Calculated properties

Crystal & Symmetry & System & Functional & Remark & Result \\
\hline
MgLa₃AlS₇ & P6₃, #173 & antimony at the sulfur position (site 3 of 3), 1 out of 14 & HSE06 hybrid DFT & - & calculated largest Eg near the Fermi energy 1.100 eV; calculated HOMO-LUMO gap 0.884 eV; total spin magnetic moment of the cell 1 μB; largest on-site spin moment 0.440 μB \\
Y₂Au & Pnma, #62 & - & r2SCAN meta-GGA & - & average DOS within approximately ±0.4 eV of the Fermi level 0.788 states/eV per atom \\
V2NAs & P63/mmc & (11-20) surface, 7.6 Å film & HSE06 hybrid DFT & - & work function 4.7 eV \\
CaCu₂Ga₃ & P6/mmm, #191 & gold at the copper position, 1 out of 12 & r2SCAN meta-GGA & - & ΔE_sub -0.2 eV \\
ScFe6Ga6 & C2/m & Si substituting for Ga (site 2 of 3), 1 in 12 & DFT (PBEsol) & doubtful: it relaxed to a cell whose proportions differ from the given one's by over 8% & average DOS within approximately ±0.4 eV of the Fermi level 0.581 states/eV per atom; spin polarization near the Fermi level -26.72 %; total spin magnetic moment of the cell 20.05 μB; largest on-site spin moment 1.833 μB \\
Cu₂PS₄ & I4̄2m, #121 & - & HSE06 hybrid DFT & doubtful: it includes the strain energy of another functional's geometry & E_f -0.3 eV/atom \\
P4N3Cl11 & R3 & S substituting for N, 1 in 6 & DFT (PBEsol) & - & calculated largest Eg near the Fermi energy 1.772 eV; calculated HOMO-LUMO gap 0.519 eV \\
PtNiCu₂ & I4/mmm, #139 & rhodium at the nickel position, 1 out of 8 & DFT (PBEsol) & - & ΔE_sub 0.4 eV \\
Mg₆STeSe₄ & C2/m, #12 & - & r2SCAN meta-GGA & - & harmonic mean of the directional hole effective masses 0.424 m0; arithmetic mean of the Voigt and Reuss shear moduli 44.53 GPa; modulus of elasticity (Hill average) 108.7 GPa; mixing enthalpy with respect to C2/m Mg₆SSe₅ and C2/m Mg₆STe₅ 17.71 meV per atom; VRH Poisson's ratio 0.221; longitudinal sound speed in the polycrystalline material 5.493 km/s \\
L12 Fe₃Ga & - & gold at the iron position, 1 out of 24 & DFT (PBEsol) & - & ΔE_sub 0.6 eV \\
LaRhGa₄SiGe & P4mm, #99 & - & HISS & - & compression modulus 103 GPa \\
Mn₂Fe₅Al & I4/mmm, #139 & - & MACE-MPA-0 (machine-learned potential) & - & arithmetic mean of the Voigt and Reuss shear moduli 71.91 GPa; modulus of elasticity (Hill average) 184.4 GPa; elastic constant C11 281.3 GPa; elastic constant C12 25.22 GPa; elastic constant C13 127.5 GPa; elastic constant C33 154.8 GPa \\